Simulation summary

Formula; Symmetry; Method; Remark; Formation energy [eV per atom]; measured
BaSc2Se4O12; P-1; mBEEF; doubtful: it includes the strain energy of another functional's geometry; -2.11; -
TiTa2WS8; P2/m; DFT (LDA); -; -1.26; -
Y2Sc2Ge2N; I4/mmm; DFT-r2SCAN; -; -1.36; -
MoCu5; Cmmm; DFT-r2SCAN; doubtful: it includes the strain energy of another functional's geometry; 0.26; -
CuInGa4Se8; P-42m; DFT-r2SCAN; -; -0.66; -
NaCu2LaP2; P-3m1; DFT-r2SCAN; -; -0.84; -
BaSr3Pd; I4mm; r2SCAN+SOC; -; -0.30; -
Cd2Zn3Ga3; R32; DFT (LDA); -; 0.12; -
Sr2CuNi3P4; P-4m2; SOGGA11; doubtful: it includes the strain energy of another functional's geometry; -0.74; -
Hf3Pt; Cmcm; BEEF-vdW; doubtful: it includes the strain energy of another functional's geometry; -0.51; -
Zr2Co2Cu; Immm; RPA@r2SCAN; -; -0.22; -
Nb4B2GeSe; P-6m2; MACE-MPA-0 (machine-learned potential); -; -0.61; -
Ga3Al3As2Sb4; P3m1; PET-OMat-S+D3(BJ) (machine-learned potential); -; -0.11; -
In3Ga2P5; I-4m2; DFT-HSE06; doubtful: it includes the strain energy of another functional's geometry; -0.37; -
BaGe2; P-3m1; DFT-PBEsol; -; -0.58; -
pyrite-type PtO2; -; mBEEF; -; -0.55; PtO2 (phase not stated): formation enthalpy -133.3 kJ/mol